MgLaCu (P-62m): theory against experiment

Lattice constant c
- experiment: 4.188 Å (ZrNiAl type)
- calculated, DFT (r2SCAN): 4.036 Å

Lattice constant a
- experiment: 7.732 Å (ZrNiAl type)
- experiment: 7.725 Å (ZrNiAl type)
- calculated, DFT (r2SCAN): 7.628 Å